Calculated properties

When GaAs(100)/AlGaAs2(001) [zincblende (100)], lattice match 4 is calculated with HSE (remark: not checked against measurements), the valence band offset ΔE_v (positive if lower in the substrate) is 0.25 eV and the conduction band offset ΔE_c (positive if lower in the substrate) is -0.18 eV. As measured, the interface of GaAs with Al0.5Ga0.5As has a valence band offset of 0.21 eV (in size, optical).

When P4/ncc Sr3SiO5(110) on Cmc21 Zn2PN3(100) is calculated with r2SCAN+rVV10 with HSE06 band edges, the valence band offset ΔE_v (positive if lower in the substrate) is -0.83 eV and the conduction band offset ΔE_c (positive if lower in the substrate) is 0.57 eV.

When P4/nmm SrTiN2(001) on Fd-3m Si(100) is calculated with r2SCAN+rVV10 with HSE06 band edges, the valence band offset ΔE_v (positive if lower in the substrate) is -1.04 eV and the conduction band offset ΔE_c (positive if lower in the substrate) is -0.24 eV.

When I-42m Zr3GeO8(001) on Ibam Ba2ZnSb2(010) is calculated with r2SCAN+rVV10 with HSE06 band edges, the valence band offset ΔE_v (positive if lower in the substrate) is -4.54 eV and the conduction band offset ΔE_c (positive if lower in the substrate) is 0.56 eV.

We ran r2SCAN+rVV10 with HSE06 band edges on Th3N4(0001)/Al4C3(0001) and found that its valence band offset ΔE_v (positive if lower in the substrate) is -0.26 eV and its conduction band offset ΔE_c (positive if lower in the substrate) is -0.17 eV.

When NaO(10-10)/LiI(100) is calculated with r2SCAN+rVV10 with HSE06 band edges, the valence band offset ΔE_v (positive if lower in the substrate) is -0.09 eV and the conduction band offset ΔE_c (positive if lower in the substrate) is -1.08 eV.

We ran r2SCAN+rVV10 with HSE06 band edges on Fm-3m Rb2SnCl6(110) on F-43m ZnSe(110) and found that its valence band offset ΔE_v (positive if lower in the substrate) is -2.50 eV and its conduction band offset ΔE_c (positive if lower in the substrate) is -1.07 eV.

We ran r2SCAN+rVV10 with HSE06 band edges on AgGaS2(110)/Na2S(111) and found that its valence band offset ΔE_v (positive if lower in the substrate) is 0.10 eV and its conduction band offset ΔE_c (positive if lower in the substrate) is -1.22 eV.

When cubic ZrO2(110)/AlF3(01-12) is calculated with r2SCAN+rVV10 with HSE06 band edges, the valence band offset ΔE_v (positive if lower in the substrate) is 7.70 eV and the conduction band offset ΔE_c (positive if lower in the substrate) is 1.95 eV.

We ran r2SCAN+rVV10 with HSE06 band edges on AgAlS2(103)/AgGaS2(103), lattice match 4 (remark: not checked against measurements) and found that its valence band offset ΔE_v (positive if lower in the substrate) is -0.37 eV and its conduction band offset ΔE_c (positive if lower in the substrate) is 0.55 eV.

When ScNiSb(110)/SrN6(011) is calculated with r2SCAN+rVV10 with HSE06 band edges, the valence band offset ΔE_v (positive if lower in the substrate) is 3.78 eV and the conduction band offset ΔE_c (positive if lower in the substrate) is -0.77 eV.

When ZnSe(110)/InGaP2(112) [zincblende (110)], lattice match 2 is calculated with r2SCAN+rVV10 (remark: not checked against measurements), the valence band offset ΔE_v (positive if lower in the substrate) is -0.46 eV and the conduction band offset ΔE_c (positive if lower in the substrate) is -0.07 eV.

We ran r2SCAN+rVV10 with HSE06 band edges on Cc Cu2SiSe3(010) on Fm-3m RbF(100) and found that its valence band offset ΔE_v (positive if lower in the substrate) is 1.82 eV and its conduction band offset ΔE_c (positive if lower in the substrate) is -4.50 eV.

When Bi2O3(11-1)/YOF(0001) is calculated with r2SCAN+rVV10 with HSE06 band edges, the valence band offset ΔE_v (positive if lower in the substrate) is 1.34 eV.

We ran r2SCAN+rVV10 on InP(110)/CdSnAs2(110) (remark: not checked against measurements) and found that its valence band offset ΔE_v (positive if lower in the substrate) is -0.40 eV and its conduction band offset ΔE_c (positive if lower in the substrate) is 0.65 eV.

When I-42d CuInTe2(110) on F-43m GaSb(110) is calculated with r2SCAN+rVV10, the valence band offset ΔE_v (positive if lower in the substrate) is -0.15 eV.